Calculated properties

hexagonal Sb3 Si1 U5 in P6_3/mcm | DFT (PBE) | ρ 11.97 g cm⁻³ | formation energy with respect to competing phases 46 meV/atom | cohesive energy 5.11 eV/atom | D(EF) 3.16 per eV per atom
orthorhombic Ag1 Au1 Cs2 O2 in Imm2 | DFT (r2SCAN) | ρ 6.16 g cm⁻³ | cohesive energy 3.14 eV/atom
BaHg2In in Fm-3m | DFT (r2SCAN) | ρ 9.23 g cm⁻³ | formation energy with respect to competing phases 42 meV/atom | cohesive energy 1.83 eV/atom | D(EF) 0.50 per eV per atom
monoclinic S1 Te2 in C2 | r2SCAN+rVV10 | ρ 5.31 g cm⁻³ | cohesive energy 2.68 eV/atom
PrPt2Si2 in P4/nmm | DFT (PBE) | ρ 10.71 g cm⁻³ | formation energy with respect to competing phases -97 meV/atom | D(EF) 0.51 per eV per atom
LaRhSi in P4/nmm | r2SCAN+rVV10 | ρ 7.12 g cm⁻³ | D(EF) 0.582 per eV per atom
triclinic Be1 Cs2 Cu1 F6 in P-1 | DFT (r2SCAN) | ρ 4.29 g cm⁻³ | cohesive energy 4.29 eV/atom
orthorhombic bismuth trichloride (BiCl3) in Pnma | r2SCAN+D4 | ρ 4.92 g cm⁻³ | formation energy with respect to competing phases -259 meV/atom; vs observed: BiCl3 (Pna21): density = 4.75 g/cm³ (given as specific gravity)